Crystal; Space group; Case; Method; ħω_min of the three O normal modes (frozen host) [meV]; O vibrational energy ħω (middle of three modes, frozen host lattice) [meV]; Highest vibrational mode energy ħω of O (host atoms fixed) [meV]
rhodium (Rh); #225; O–vacancy complex, O next to 3 Rh; r²SCAN; 51; 51; 52
dinickel silicide (Ni2Si); #62; O_i, most stable site, O next to 2 Si and 4 Ni; r²SCAN; 22; 44; 73